thermal ALD of Ti5Si3 on Si/Ti-terminated Ti5Si3(0001) from TiCpCl3, then SiHCl3, then H2, doses: 10 Pa for 2 s then 100 Pa for 10 s then 100 Pa for 10 s, with 5 s purges
functional: a mean-field microkinetic model on r2SCAN+rVV10//rev-vdW-DF2 (worse than guessing on published processes)
remark: this model missed its lab check; the model has no sink for the precursor's carbon, so any that stays limits growth; some by-products' volatility is assumed; etching, with solid TiC favoured; that may be false, as this functional puts deposition too far uphill; not yet steady
net growth per cycle (GPC) of Si at 400 °C: -0.41 atoms/nm²
net growth per cycle (GPC) of Ti at 400 °C: -0.68 atoms/nm²